DFT results

Within r²SCAN on r²SCAN+rVV10 geometries, an O atom (bonded to C, and to Si of the surface) of intact adsorbed EtCOOH on amorphous SiO2 after drying, with 1.4 free OH/nm² and exposed, strained Si centers (coverage 0.69 per nm²) (remark: one small patch, and a learned potential made the glass; the surface is metastable, as it has a lower form; at best metastable, as a reacted form is lower) is found to have a net Bader charge of the oxygen atom in the ground state of -1.35 e, a QTAIM charge of O in the presence of the core hole, including the hole's charge of -0.77 e and a ΔN_Bader of the adsorbate (core-hole state minus ground state, overestimates charge transfer) of 0.15.